DFT results

DFT (r2SCAN) gives ZnAlGeN3 (R-3m, no. 166) a net spin moment of 0.0 Bohr magnetons per atom.

DFT (r2SCAN) predicts that NiNb2N4 (Pmc2_1, no. 26) has a net spin moment of 0.0 Bohr magnetons per atom.

r2SCAN+rVV10 predicts that CoSb2Te5 (R-3m) has a net spin moment of 0.0 Bohr magnetons per atom.

DFT (r2SCAN) predicts that half-Heusler ZrNiSi has a net spin moment of 0.0 Bohr magnetons per atom.